Computed values

crystal	symmetry	system	method	remark	result
ZnO:P (P63mc, [P] = 2.6×10²¹ cm⁻³, 6.25% of Zn sites)	-	periodic array of neutral dopants, at the undoped r2SCAN lattice, site symmetry m, no spin-orbit coupling	HSE06 on r2SCAN geometries	not checked against measurements	band velocity at the Fermi surface normalized to the undoped band's (corrected for the dopant array's band folding) 0.92; unfolded spectral weight at the Fermi level 72 %; P contribution to the band at the Fermi level 3.9 %; projected weight of the undoped band on the atom to be replaced, at the Fermi surface 2.7 %
gas-phase reaction Mo(Me-amd)3 + NH3 → Mo(NH2)(Me-amd)2 + HMe-amd	-	Me-amd: N,N'-dimethylacetamidinato	PBE0-D3(BJ)	not checked against measurements; a ground state's spin is unsure	entropy of reaction, ΔS_rxn (T = 298 K, P = 1 bar) 46 J/(mol K)
cleavage of the Si–O bond by aqueous HF2⁻ in the SiF3-OSiH3 cluster model of SiO2	-	no further explicit waters, etchant at 1 mol/L, associative path	r2SCAN-D4/SMD//B3LYP-D4	this method missed its lab check; no saddle was found, so a constrained structure stands in for it; with so few waters the separated reactants lie too high, so the etchant seems too reactive	Gibbs free energy of the first transition state (Si-F bond formation) relative to the separated reactants at 25 °C 15.7 kJ mol⁻¹
B1-phase AlN with Ca occupying 8.33% and Sn occupying 8.33% of cation sites	-	stress-free, one quasi-random Al40Ca4Sn4N48 cell	HSE06 on r2SCAN+rVV10 geometries	the same calculation in r2SCAN+rVV10 missed its lab check	energy referenced to the wurtzite polymorph 343.1 meV per formula unit
reaction Co(acac)3* → Co(acac)2* + acac* on Si-terminated CoSi2(111) precovered with 4.0 Si per nm²	-	1.49 nm² cell, acac: acetylacetonate	harmonic transition-state theory on rev-vdW-DF2	this method missed its lab check on clean surfaces' barriers; the surface itself rearranges; DFT didn't follow the whole path	log10 of the site-normalized backward rate constant in s⁻¹ at unit coverages, 300 °C -3.0
amorphous In-Ga-Zn oxide (In:Ga:Zn = 1:3:6)	-	In atom (bonded to 5 O; 3.81 Å from the defect) at an O vacancy with one H 4.2 Å away (charge -1; as H on metal; the missing O was bonded to 1 Ga and 3 Zn; the metals nearest to the vacant site are Zn at 1.4 Å, Zn at 1.4 Å, Zn at 1.6 Å, Zn at 3.4 Å and Zn at 3.4 Å)	r²SCAN	such values missed their lab check, which had only other elements; a learned potential made the glass; metals trap two of the electrons, and in HSE06 such forms are almost never as stable as charge +1	¹¹⁵In quadrupolar coupling constant C_Q 217 MHz; asymmetry parameter of the nuclear quadrupole interaction 0.68
wurtzite AlN	P63mc	B on Al's site next to Sc on Al's site, charge -1, spin 1/2, about C1 symmetry, nucleus: Al with 4 N at 1.88 to 1.90 Å, 5.31 Å from the atom with the most spin	DD-PBE0 on HSE06 geometries	the sign means little, as η is near 1	²⁷Al quadrupolar coupling constant 2.13 MHz
β-Si3N4	P63/m	Hf_Si-V_N associate, on the N site with 3 Si neighbours at a mean 1.73 Å, net spin 0 μB at charge +3 and 1 μB at charge +2, in a metastable form at charge +2	HISS	one charge is never the lowest (negative U); such values missed their lab check	E(q = +3, Req of q = +2) − E(q = +3, Req of q = +3) 1.62 eV; E(q = +2, Req of q = +3) − E(q = +2, Req of q = +2) 1.72 eV
Si dangling bond (back-bonded to two Ge and one O) near the HfO2/SiO2/Si0.75Ge0.25(001) interface with Si0.75Ge0.25 strained to Si	-	0.4 Å into the Si0.75Ge0.25 from interface 4, the lower (001) face of Si0.75Ge0.25 against SiO2, total charge 0, reaction: Si• + HF → Si-F + H	RPBE	one path at one site in one model; an end point may not be fully relaxed; not checked against measurements	reaction energy ΔEr with non-interacting reactants and non-interacting products -0.03 eV
adsorbate-free Ir (111) facet	-	surface Ir atom (bonded to 9 Ir, and to Mo of the adsorbate; 0.2 Å above the adsorbate-free surface's top heavy atom; one of 2 alike) beside the adsorbed product of the step MoCl4* → MoCl3* + Cl* (earlier: MoCl5 dissociates at its bond to Cl), coverage 0.98 per nm²	PBEsol ΔSCF on r2SCAN+rVV10 geometries	its lab check passed, but had no case like this; the product may have lower forms	BE(Ir 4f7/2) relative to the Fermi edge with single-line experimental calibration 60.64 eV; Ir 4f7/2 CLS relative to the substrate component -0.17 eV
borophosphosilicate glass with a 3:2:14 molar ratio of boron to phosphorus to silicon (model composition Si28B6P4O75)	-	reaction B-O + HBr → B-Br + H-O of one molecule with one B-O bond, at one 1.38 Å bond picked as typical, with the attacked B bonded to 3 O, and the leaving O to 1 B and 1 P at an angle of 142° to the bond	r2SCAN+rVV10	barely checked against measurements; the glass is a bond-switching model; probably about 0.2 eV too low, to judge by coupled cluster on molecules; a higher saddle may lie on the way	transition-state energy relative to the gas-phase molecule and pristine glass 1.51 eV; activation energy Ea from the lowest-energy pre-reaction state at the bond 1.55 eV
gaseous AlMe3(C2H4)	-	name: (ethylene)trimethylaluminium	binary-encounter-Bethe (BEB) theory on G0W0 levels//ωB97X-D3(BJ)	not checked against measurements	total electron-impact ionization cross section at 10 eV 0.107 Å²; total electron-impact ionization cross section at 12 eV 0.866 Å²; total electron-impact ionization cross section at 15 eV 3.01 Å²; total electron-impact ionization cross section at 20 eV 7.54 Å²; total electron-impact ionization cross section at 30 eV 13.8 Å²; total electron-impact ionization cross section at 50 eV 18.4 Å²
Ge occupying one Hf site in a monoclinic HfO2(010) stack with Mo(110) top and bottom electrodes and extra O at an areal density of 5.6 nm⁻²	-	2.8 Å from the electrode's outer plane at interface 1, at a site bonded to 7 O, 9.4×10¹³ per cm²	LAK	one site in one model; includes another atom's leaving its site; another form of the defect shifts it differently; only its sign was checked against measurements	ΔSBH for electrons (positive = increase in effective work function) 0.37 eV
non-crystalline SiO2 bearing 4.1 surface OH groups per nm²	-	reaction O-H* + Si3H8 → O-SiH2(SiH3)* + SiH4 (first ligand exchange), 1.45 nm² cell	HSE06-D3(BJ)//r2SCAN+rVV10 with a ωB97M-V cluster correction	not checked against measurements; one patch of a glass that a learned potential made	adsorption energy prior to reaction (negative values indicate binding) -0.83 eV; E(separated products) − E(separated reactants) -1.33 eV; reaction energy from isolated reactants to adsorbed products (before desorption) -1.51 eV; ΔE for desorption of the volatile product 0.18 eV
clean RuAl(110)	-	F atom (bonded to Al and 2 Ru of the surface) of reacted SF4 (split into FS (on Ru), F (on Al) and 2 × F (on Al and Ru)), coverage 1.00 per nm²	r2SCAN ΔSCF on r2SCAN+rVV10 geometries	not checked against measurements; other products may be lower	ΔEB(F 1s) + Φ(adsorbate-free surface), relative to the average over 4 F bonded to S in gaseous SF4 -4.97 eV; initial-state part of the F 1s shift (relative to F bonded to S in gaseous SF4, a mean over 4 such atoms, after adding the adsorbate-free surface's work function) -1.54 eV; final-state (screening) part of the F 1s shift (relative to F bonded to S in gaseous SF4, a mean over 4 such atoms, after adding the adsorbate-free surface's work function) -3.43 eV
clean MgO(100) surface	-	etch step SF4(g) → F (on 1 Mg) + SF3 (on 2 Mg and 1 O), with the surface's Mg-O parted (SF4 breaking its S-F bond), 1.41 nm² cell	r2SCAN+rVV10	the saddle covers only a later part of the step; so low a frequency is only rough	TS imaginary frequency (lower bound) 131 1/cm
amorphous InGaO_x (In/Ga = 1/2)	-	O atom (bonded to 1 In and 2 Ga; 3.88 Å from the defect) (the lower in shift of 2 such) at an O vacancy holding two H (charge +2; as one H on metal and a hydroxyl; the missing O was bonded to 2 Ga; nearest metals Ga at 1.8 Å, Ga at 2.0 Å, Ga at 2.7 Å, In at 3.3 Å and In at 3.5 Å)	r²SCAN	not checked against measurements; a learned potential made the glass; without the cell's charged background, about 0.2 eV higher per unit of positive charge; with the core hole its sign may differ	initial-state O 1s core-level binding energy shift relative to the O average in the defect-free film -0.06 eV; O 1s binding energy shift without final-state effects, relative to the same atom in the absence of the defect 0.14 eV
hydroxylated bixbyite Y2O3(111), with 3.1 bridging OH per nm²	-	reaction O-H* + O-Y(MeCp)2* → (O)2Y(MeCp)* + MeCpH (later ligand exchange; following O-H* + Y(MeCp)3 → O-Y(MeCp)2* + MeCpH; the grafted Y is bonded to one O and one OH of the surface), 1.94 nm² cell	r2SCAN+rVV10	-	outward dipole moment of the cell at the transition state relative to the unreacted surface 0.38 e Å; Hirshfeld charge Q_Hirsh (reacting O, TS) -0.47 e; Hirshfeld charge Q_Hirsh (reacting H, TS) 0.04 e; Hirshfeld charge Q_Hirsh (reacting Y, TS) 0.72 e
amorphous Al2O3 with an orthorhombic Hf0.5Zr0.5O2(100) overlayer	-	Al atom (bonded to 5 O at 1.79 to 1.86 Å; 2.4 Å from the defect's centre; 0.8 Å into the amorphous Al2O3 from the interface) at an O vacancy (charge +2; at the interface) in a stack	HSE06 ΔSCF	atoms' shifts narrowly missed their lab check; one small model of the interface; the alloy is an ordered stand-in; the frozen core made Al's shifts 12% off in test molecules	Al 2p XPS peak shift toward higher binding energy from the average position inside the amorphous Al2O3 before the defect is introduced 0.04 eV
monoclinic ZrO2	P21/c	Hg on Zr's site, charge -1, spin 1/2, about C1 symmetry, nucleus: O with 3 Zr at 2.15 to 2.25 Å and 1 Hg at 2.22 Å, 4.37 Å from the atom with the most spin	r2SCAN on HSE06 geometries	this charge is never the stable one; in a test radical the isotropic part was over 25% off the all-electron value	isotropic ¹⁷O HFCC -32.4 MHz; anisotropic ¹⁷O hyperfine coupling constant b (A∥ = a + 2b) -17.3 MHz
reaction AlH2(Me-amd)* → AlH2* + Me-amd* on Al/Cu-terminated θ-CuAl2(101)	-	Me-amd: N,N'-dimethylacetamidinate	harmonic transition-state theory on r2SCAN+rVV10//rev-vdW-DF2	the same calculation in rev-vdW-DF2 missed its lab check on barriers	log10 k_fwd (s⁻¹) at 200 °C 10.0; log10 k_fwd (s⁻¹) at 300 °C 10.6; log10 k_fwd (s⁻¹) at 400 °C 11.1; log10 of the site-normalized backward rate constant in s⁻¹ at unit coverages, 300 °C 13.0; log10 of the reactive sticking probability at 300 °C 0.0
a single Ag adatom on graphene under 1.5% of biaxial tension	-	-	r2SCAN+rVV10	this method missed its lab check on metal adatoms	energy of adsorption from the free atom (negative for stable adsorption) -0.278 eV
Al2Pt	Fm-3m	Ca_Pt defect, rich limits set by the pure elements or spontaneous vacancies, ignoring other compounds	RPBE on r2SCAN geometries	not checked against measurements	solution energy of Ca under Pt-rich conditions, relative to bulk Ca 3.71 eV; solution energy of Ca under Al-rich conditions, relative to bulk Ca 1.07 eV
Si(100)-(2×1), with one H on each dimer atom	-	reaction Si-H* + VCl4 → Si-VCl3* + HCl (ligand exchange on a hydrogen-ended surface), 1.18 nm² cell	HSE06-D3(BJ)//r2SCAN+rVV10	not checked against measurements	adsorption energy prior to reaction, negative for binding -0.49 eV; energy of reaction between isolated reactants and isolated products 0.28 eV; reaction energy from separated reactants to adsorbed products, before desorption 0.11 eV; energy cost of desorbing the gaseous product from the surface 0.17 eV
PtSSe (S-Pt-Se from the bottom) on HfS2 bilayer with the HfS2 layer on AbC and the PtSSe layer on CbA sites	-	sites lettered from the bottom, anions in capitals, strained to a common lattice	optB86b-vdW	not checked against measurements; sensitive to the choice of valence shells	total energy relative to the AbC AcB stacking 79.26 meV per unit cell; van der Waals gap (distance between facing atomic planes) 3.527 Å
bare (0001)-oriented Ru	-	band of the Ni-C stretch of C bonded to Ni and O (one mode per cell) at the reacting site after the step Ni(CO)4 → Ni(CO)3* + CO*, 1.0 nm² cell	PBEsol	not checked against measurements; the product may have lower forms	absolute IR intensity A per cell (E-field perpendicular to the surface) 5.7 km/mol
gaseous HfCpMe	-	name: (cyclopentadienyl)(methyl)hafnium	binary-encounter-Bethe (BEB) theory on G0W0 levels//ωB97X-D3(BJ)	not checked against measurements; spin-contaminated	total electron-impact ionization cross section at 8 eV 0.973 Å²; total electron-impact ionization cross section at 10 eV 2.26 Å²; total electron-impact ionization cross section at 12 eV 3.98 Å²; total electron-impact ionization cross section at 15 eV 6.75 Å²; total electron-impact ionization cross section at 20 eV 11.4 Å²; total electron-impact ionization cross section at 30 eV 17.4 Å²
unsupported (0001)-oriented slab of 4 cation layers from the P-3m1 hexagonal polymorph of La2O3	-	indexed on a 3.9 × 3.9 × 6.1 Å cell, 2×2 cell, with 3 HF taken up on each face per 53 Å² cell	one-shot HSE06 on r2SCAN+rVV10 orbitals and geometries	not checked against measurements; the film left that phase as it relaxed, and what it became depends on the search; the phase may yet survive in DFT	surface excess energy per unit area relative to the parent crystal and gaseous HF at 0 K, averaged over both sides -1.180 J/m^2; relative energy vs. bulk hexagonal P-3m1 phase and free HF at 0 K -492.1 meV per cation; energy of adsorption on the initially bare film, per HF (negative when energetically favoured) -2.115 eV
product complex of the gas-phase protolysis Ti(N(CH3)2)3Cp + HCOOH → Ti(N(CH3)2)2(HCOO)Cp + HN(CH3)2	-	singlet	ωB97M-V//ωB97X-D3(BJ)	not checked against measurements	H(298 K) − ΣH(free reactants, 298 K) -105.2 kJ mol⁻¹
an NbOI2-type monolayer of NbOF2	-	uniform polarization reversal at fixed lattice	HSE06 on r2SCAN+rVV10 geometries	not checked against measurements; not at this method's own saddle	switching barrier 12.95 meV per 8-atom cell
the reaction Ti(CH3)Cl3* → Ti(CH3)Cl2* + Cl* on Al-terminated Al3Ti(110) precovered with 17.1 H per nm²	-	1.4 nm² cell	harmonic transition-state theory on r2SCAN+rVV10//rev-vdW-DF2	the same calculation in rev-vdW-DF2 missed its lab check on clean surfaces' barriers; the search may have missed a lower arrangement of the layer; may be too fast, as any rise to the separated fragments isn't counted	log10 k_fwd (s⁻¹) at 200 °C 10.5; log10 k_fwd (s⁻¹) at 300 °C 10.8; log10 k_fwd (s⁻¹) at 400 °C 11.0
C_3≡Si• defect near the interface of SiO2 on the polar faces of 4H-SiC	-	0.8 Å into the 4H-SiC from interface 1, the Si face, (0001), of 4H-SiC against SiO2, total charge 0, reaction: among the atoms of Si-H + H2S, a step that breaks Si-H and S-H and forms Si-H, Si-S and O-H	r2SCAN+rVV10	one path at one site in one model; a more direct path may be much lower; not checked against measurements	transition state (TS) energy with the non-interacting neutral passivated defect and H2S gas molecule as the reference 1.74 eV